First-principles data

- amorphous HfO2 with 6.7 OH/nm², tetrakis(dimethylamido)hafnium adsorbed on a full inhibitor layer of bis(dimethylamino)dimethylsilane (bound by SiMe2(NMe2)2 + H* → SiC4H12N* + C2H7N; 1.7 per nm²), surface cell area 1.19 nm²: transition-state theory on HSE06-D3(BJ)//r2SCAN+rVV10 (remark: not checked against measurements; one patch of a glass that a learned potential made; with estimated vibrations) Arrhenius E_des for intact molecular desorption at 250 °C 0.92 eV, log10 of the molecular desorption rate constant in s⁻¹ at 150 °C 8.2, log10 of the molecular desorption rate constant in s⁻¹ at 250 °C 10.3, log10 of the molecular desorption rate constant in s⁻¹ at 350 °C 11.7
- amorphous SiO2 with 4.1 OH/nm², bis(ethylcyclopentadienyl)ruthenium adsorbed on a full inhibitor layer of trimethoxy(phenyl)silane (bound by SiPh(OMe)3 + H* → SiC8H11O2* + CH4O; 2.1 per nm²), less one molecule per cell,, surface cell area 1.45 nm²: transition-state theory on r2SCAN+rVV10 (remark: not checked against measurements; one patch of a glass that a learned potential made; the reference layer relaxed to a lower form; the slab has a lower form; with estimated vibrations) Arrhenius E_des for intact molecular desorption at 250 °C 0.84 eV, log10 of the desorption prefactor of the molecularly adsorbed species in s⁻¹ at 250 °C 18.2, log10 of the molecular desorption rate constant in s⁻¹ at 150 °C 8.2, log10 of the molecular desorption rate constant in s⁻¹ at 250 °C 10.2, log10 of the molecular desorption rate constant in s⁻¹ at 350 °C 11.4
- clean (111) facet of Cu, bis(ethylcyclopentadienyl)ruthenium adsorbed on a full inhibitor layer of 2,2,6,6-tetramethyl-3,5-heptanedione (enol) (bound by Hthd → C11H19O2* + ½ H2; 1.3 per nm²), less one molecule per cell,, surface cell area 1.48 nm²: transition-state theory on rev-vdW-DF2//r2SCAN+rVV10 (remark: not checked against measurements; the inhibitors move aside, over an unknown barrier; with estimated vibrations) Arrhenius E_des for intact molecular desorption at 250 °C 0.89 eV, log10 of the molecular desorption rate constant in s⁻¹ at 150 °C 7.6, log10 of the molecular desorption rate constant in s⁻¹ at 250 °C 9.7, log10 of the molecular desorption rate constant in s⁻¹ at 350 °C 11.0
- clean (0001) facet of Ru, trihydrido(trimethylamine)aluminium adsorbed on a full inhibitor layer of aniline (bound by aniline → C6H6N* + ½ H2; 1.9 per nm²), less one molecule per cell,, surface cell area 1.57 nm²: transition-state theory on optB88-vdW//r2SCAN+rVV10 (remark: not checked against measurements; with estimated vibrations) Arrhenius E_des for intact molecular desorption at 250 °C 3.53 eV, log10 of the molecular desorption rate constant in s⁻¹ at 150 °C -25.2, log10 of the molecular desorption rate constant in s⁻¹ at 250 °C -17.1, log10 of the molecular desorption rate constant in s⁻¹ at 350 °C -11.7
- β-Si3N4(0001) with 6.0 Si-H/nm² and 6.0 NH/nm², HfCl4 adsorbed, surface cell area 1.50 nm²: transition-state theory on rev-vdW-DF2//r2SCAN+rVV10 (remark: not checked against measurements) Arrhenius E_des for intact molecular desorption at 250 °C 0.46 eV, log10 of the molecular desorption rate constant in s⁻¹ at 150 °C 10.8, log10 of the molecular desorption rate constant in s⁻¹ at 250 °C 11.9, log10 of the molecular desorption rate constant in s⁻¹ at 350 °C 12.6, log10 of the molecular desorption rate constant in s⁻¹ at 450 °C 13.1
- bare W(110), (cyclopentadienyl)trimethoxohafnium adsorbed on a full inhibitor layer of (dimethylamino)trimethylsilane (bound by SiMe3(NMe2) → SiC5H14N* + ½ H2; 2.0 per nm²), less one molecule per cell,, 1.48 nm² cell: transition-state theory on r2SCAN+rVV10 (remark: not checked against measurements; with estimated vibrations) Arrhenius E_des for intact molecular desorption at 250 °C 3.38 eV, log10 of the desorption prefactor of the molecularly adsorbed species in s⁻¹ at 250 °C 24.4, log10 of the molecular desorption rate constant in s⁻¹ at 150 °C -15.9, log10 of the molecular desorption rate constant in s⁻¹ at 250 °C -8.2, log10 of the molecular desorption rate constant in s⁻¹ at 350 °C -3.0
- amorphous TiO2 with 4.1 OH/nm², MoO2Cl2 adsorbed on a full inhibitor layer of butanethiol (bound by BuSH + OH* → C4H9S* + H2O; 2.7 per nm²), surface cell area 1.46 nm²: transition-state theory on rev-vdW-DF2//r2SCAN+rVV10 (remark: not checked against measurements; one patch of a glass that a learned potential made; with estimated vibrations) Arrhenius E_des for intact molecular desorption at 400 °C 1.10 eV, log10 of the molecular desorption rate constant in s⁻¹ at 250 °C 7.2, log10 of the molecular desorption rate constant in s⁻¹ at 400 °C 9.6, log10 of the molecular desorption rate constant in s⁻¹ at 550 °C 11.1
- clean (110) facet of Mo, (benzene)(1,3-cyclohexadiene)ruthenium adsorbed, surface cell area 1.12 nm²: transition-state theory on rev-vdW-DF2//r2SCAN+rVV10 (remark: this method missed its lab check on desorption; crowded by its periodic images; the adsorbed molecule has a nearly broken bond) Arrhenius E_des for intact molecular desorption at 250 °C 4.81 eV, log10 of the molecular desorption rate constant in s⁻¹ at 150 °C -37.8, log10 of the molecular desorption rate constant in s⁻¹ at 250 °C -26.9, log10 of the molecular desorption rate constant in s⁻¹ at 350 °C -19.4, log10 of the molecular desorption rate constant in s⁻¹ at 450 °C -14.1